Computed values

According to r2SCAN+D3(BJ), ordered In0.5Ga0.5S (space group P3m1) (on the lattice of InGaSe2) has an effective mass of electrons of 0.21 m₀.
At the LDA level, K2Ag (space group P6/mmm) shows a density of states N(E) averaged over approximately EF ± 0.2 eV of 0.386 states/eV per atom and a mean magnitude of the group velocity on the Fermi surface of 6.927 10⁵ m/s.
According to HSE06, PbZnCu2S2Se2 (space group Fmm2) has a mean atomic volume of 22.4 Å³ per atom.
At the r2SCAN level, Al2Sr3O6 (space group I4/mmm) (+2.4% biaxial strain in the (100) plane, other dimensions held) shows a mean NN distance of 2.073 angstrom, a shortest Al–neighbor distance in the first coordination shell of 1.808 angstrom and a maximum first-shell Al–neighbour separation r_max of 1.953 angstrom.
According to LC-ωPBE, LuAlTa2N4O2 (space group Fmm2) has an energy at which optical absorption first reaches 10 per micrometre of 6.404 eV, a reflectivity at 589 nm of 14.94 %, a real part of the complex refractive index at 589 nm of 2.260, a k at 589 nm of 0.000, a real part of the complex refractive index at 193 nm of 2.875 and a k at 193 nm of 0.158.
At the PBEsol level, VTiB2 (space group Pmc2_1) shows a mean atomic volume of 9.6 Å³ per atom.
According to vdW-DF-cx, In7Pt (space group Fm-3m) has a density of states N(E) averaged over approximately EF ± 0.2 eV of 0.505 states/eV per atom.
According to SevenNet-0 (machine-learned potential), Nb3BaO8 (space group P2_1/m) has a mean atomic volume of 15.9 Å³ per atom.
According to PBEsol, MoNbHf4N6 (space group Amm2) has a B0 of 297 GPa.
According to r2SCAN, InGaFe (space group Pmmm) (spins alternating (100) planes) (remark: doubtful: it includes the strain energy of another functional's geometry) has a ΔE relative to the FM-initialized calculation of 143.5 meV per Fe atom.
According to BEEF-vdW, Zn2PdMg4 (space group R-3m) has a density of states N(E) averaged over approximately EF ± 0.2 eV of 0.325 states/eV per atom.
According to PBEsol, Cs2TeCl4Br2 (space group I4/mmm) has a mean atomic volume of 33.0 Å³ per atom.
At the PBEsol level, ZrTaHf (space group I4mm) shows a density of states N(E) averaged over approximately EF ± 0.2 eV of 1.601 states/eV per atom, a mean magnitude of the group velocity on the Fermi surface of 3.529 10⁵ m/s and a total-energy difference E − E_P3m1 of 16.92 meV/atom.
At the r2SCAN+D3(BJ) level, Ag2KPCl6 (space group R3) (remark: doubtful) shows a mean atomic volume of 30.5 Å³ per atom.
At the BEEF-vdW level, InTi3 (space group Cmcm) (remark: doubtful: it includes the strain energy of another functional's geometry) shows a formation energy of -0.10 eV/atom.
At the PET-OMat-S (machine-learned potential) level, ZnCu2W (space group P4/mmm) shows an elastic tensor component C44 of 109.0 GPa, a VRH Poisson's ratio of 0.310, a longitudinal acoustic velocity (polycrystalline average) of 4.576 km/s, a polycrystalline shear wave velocity of 2.402 km/s and a ΘD (elastic) of 336.4 K.